Simulation summary

formula & case & theory & remark & lost infrared intensity, normalised to one cell and quoted for a single line of matching height [km/mol] \\
\hline
α-cristobalite SiO$_2$(101) with a single-silanol density of 4.9 nm⁻² & loss peak (mostly the bend of OH bonded to Hf and Si) in the infrared difference spectrum (after less before, reacting groups only, field normal to the surface, 20 cm-1 line width) of the step O-HfCl3* + MeNH2 → O-HfCl2(NHMe)* + HCl (earlier: HfCl4 binds at O-H and loses Cl as HCl), 1.6 nm² cell & r²SCAN+rVV10 & not checked against measurements; the product may have lower forms & 130 \\